Calculations on substitutional S on the Se site (S_Se) (3-fold site) in a sheet of Bi2Sb2Se3Te3 (1 out of 6) with r2SCAN (remark: doubtful) yield an EA of 4.95 eV.
With r2SCAN, we obtain for a (001)-oriented surface of RbTiSe2 (C2/c, #15) (d_slab = 5.5 Å) an EA of 3.90 eV.
With HSE06, we obtain for a (100)-oriented surface of beta-silver aluminum oxide (d_slab = 8.0 Å) an EA of 3.95 eV.
Calculations on a (11-20)-oriented surface of NaSe (sodium diselenide) (P6_3/mmc, #194) (d_slab = 4.7 Å) with r2SCAN yield an EA of 2.69 eV.
Calculations on the (100) surface of ZnSb2 (P43212) (8.9 Å film) with EV93 yield an EA of 3.52 eV.
Calculations on a (11-20) surface slab of Ga4BP4Sb (ca. 8 Å thick, in the ordered crystal's own setting, outermost P sites occupied by As) with HSE06 yield an EA of 4.08 eV.
With PBEsol, we obtain for a (001)-oriented surface of GdRuO4 (P2_1/c, #14) (d_slab = 7.2 Å) (remark: not the ground state; doubtful) an EA of 4.40 eV.
Calculations on a (11-20)-oriented surface of LaNiO3 (R-3c, #167) (d_slab = 5.4 Å) with HSE06 yield an EA of 5.58 eV.
Calculations on the (11-20) surface of InGaNAs (R3m) (3.7 Å film) with r2SCAN yield an EA of 3.72 eV.
With PBEsol+D3(BJ), we obtain for a (001)-oriented surface of Sn2GeSi (P2_1/m, #11) (14.0 Å slab, dangling bonds saturated with H) an EA of 3.93 eV.
With BEEF-vdW, we obtain for the (100) surface of CdHgSSe (Pmn21) (4.2 Å film) an EA of 4.25 eV.
Calculations on a (11-20)-oriented surface of MgPbS2 (R-3m, #166) (d_slab = 7.8 Å) with r²SCAN+rVV10 yield an EA of 3.02 eV.
With HSE06, we obtain for a two-dimensional structure of ScSb3Se4Te2 (remark: doubtful) an EA of 4.65 eV.
Calculations on the (100) surface of MgZnO2 (P4/nmm) (4.5 Å film) with r2SCAN yield an EA of 3.94 eV.
With r2SCAN, we obtain for a (100)-oriented surface of Rb5Cl4I (C2/m, #12) (d_slab = 6.8 Å) an EA of 1.30 eV.
With r²SCAN+SOC, we obtain for a (100)-oriented surface of MgGaNO (Pca2_1, #29) (d_slab = 8.4 Å) an EA of 3.09 eV.
With r2SCAN, we obtain for a (001)-oriented surface of KAuI4 (potassium tetraiodoaurate) (P2_1/c, #14) (d_slab = 6.8 Å) an EA of 4.92 eV.
With BEEF-vdW, we obtain for a (101)-oriented surface of SnGeSe4 (P-42c, #112) (d_slab = 15.1 Å) an EA of 5.04 eV.
With PBEsol, we obtain for a (100)-oriented surface of SrTeF6 (C2/m, #12) (d_slab = 8.9 Å) an EA of 2.61 eV.
Calculations on a (100)-oriented surface of Zn5S2SeTe2 (I-4m2, #119) (d_slab = 4.0 Å) with HISS yield an EA of 2.93 eV.
With sX-LDA, we obtain for a (010)-oriented surface of HgIn2PbCl4 (C2/m, #12) (d_slab = 10.8 Å) an EA of 3.44 eV.
Calculations on a (101)-oriented surface of scheelite hafnium germanate (d_slab = 4.4 Å) with HSE06 yield an EA of 2.90 eV.
With LDA, we obtain for a (001)-oriented surface of Li2SnF6 (lithium hexafluorostannate) (P4_2/mnm, #136) (d_slab = 4.6 Å) an EA of 3.51 eV.
Calculations on the (010) surface of InGaSe3 (Cc) (11.9 Å film) with SOGGA yield an EA of 4.53 eV.
With HSE06, we obtain for a (010)-oriented surface of MgZn3SeTe3 (Cm, #8) (d_slab = 8.5 Å) an EA of 3.17 eV.
With r2SCAN, we obtain for a (001)-oriented surface of YIrO4 (P2_1/c, #14) (d_slab = 3.6 Å) an EA of 4.37 eV.
With WC, we obtain for a (001)-oriented surface of CdSnO3 (cadmium metastannate) (Pnma, #62) (d_slab = 11.0 Å) an EA of 5.95 eV.
Calculations on a (110)-oriented surface of ZrRhAs (F-43m, #216) (d_slab = 8.5 Å) with PBEsol yield an EA of 3.83 eV.
Calculations on a (100)-oriented surface of Ba2HgAsSb (P2_1/m, #11) (d_slab = 15.3 Å) with vdW-DF3-opt1 yield an EA of 2.83 eV.
Calculations on a (11-20)-oriented surface of MgPbSnSe3 (P3m1, #156) (d_slab = 8.3 Å) with TASK yield an EA of 2.46 eV.
With sX-LDA, we obtain for a (11-20)-oriented surface of InSbTe2 (R3m, #160) (d_slab = 8.6 Å) an EA of 4.12 eV.
With HSE06, we obtain for a (001)-oriented surface of Rb2Te5 (C2/m, #12) (d_slab = 15.3 Å) an EA of 2.69 eV.